First-principles data

α-cristobalite SiO₂(101) with a single-silanol density of 4.9 nm⁻², reaction In-O-H* + SiMe3(NMe2) → In-O-SiMe3* + HNMe2 (next cycle's ligand exchange; following O-H* + InMe3 → O-InMe2* + CH4 and then O-InMe2* + H2O → O-InMe(OH)* + CH4 and then O-InMe(OH)* + H2O → O-In(OH)2* + CH4; the grafted In is bonded to one O and one OH of the surface), in-plane supercell area of 1.63 nm² | r2SCAN+rVV10 (remark: the starting surface has a lower form) | ε_HOMO of the starting slab relative to the vacuum level -7.62 eV | lowest unoccupied energy level of the starting slab with respect to vacuum -2.60 eV | E_HOMO − E_vac of the slab after the reaction step with any gaseous product removed -6.97 eV | slab LUMO energy relative to vacuum after the reaction step (any gaseous product removed) -2.31 eV
Si(100)(2×1) with two I atoms per dimer (one on each Si), etch step (*Si)2(*SiI)SiI + HF(g) → (*Si)2SiIF + *SiHI (HF breaking the Si-Si dimer bond), simulation cell of 1.18 nm² | r2SCAN+rVV10 (remark: includes the strain of a crowded layer; its k-points omit Γ, so the gap may be too wide) | position of the slab's highest filled level prior to reaction, with the vacuum level set to zero -5.53 eV | pre-reaction lowest unoccupied energy level of the slab with respect to vacuum -4.13 eV
non-crystalline Si₃N₄ with areal densities of 4.3 fluorine atoms/nm² and 4.3 NH groups/nm², etch step (*N)2(*NH)SiF + HF(g) + HF(g) → (*N)2SiF2···*NH2 + HF(g) (HF adding across the Si-N back bond (to *NH), with a second HF as the proton's relay), Si centre, starting bond lengths Si–F 1.59 Å, Si–N 1.69, 1.80 and 1.84 Å, surface area per cell 1.16 nm² | r2SCAN+rVV10 (remark: one patch of a glass that a learned potential made; one site of one small amorphous model; the surface is metastable, as it has a lower form) | position of the slab's highest filled level prior to reaction, with the vacuum level set to zero -6.24 eV | pre-reaction lowest unoccupied energy level of the slab with respect to vacuum -2.20 eV